Simulation summary

| Formula | Space group | Functional | Remark | Result |
|---|---|---|---|---|
| SnPtS4 | P2/m | r2SCAN meta-GGA | - | average nearest-neighbor distance at the 3-coordinate S site 2.488 Å |
| tetragonal HfNiPd | I4mm | PBEsol+DMFT | - | long-time d-shell moment in the paramagnet (maximum over sites) 0.074 μ_B; maximum instantaneous local moment of a d shell 1.000 μ_B; quasiparticle mass enhancement 1.134 |
| La2Zn2AsSbO2 | P4mm | DFT (PBEsol) | doubtful: the gap is so narrow that the bands may be crossed or inverted | calculated energy band gap 0.09 eV |
| cubic AgInZr | F$\bar{4}$3m | HSE06 hybrid DFT | - | lowest ω$_{opt}$(Γ) (< 0 if imaginary) 153.4 1/cm |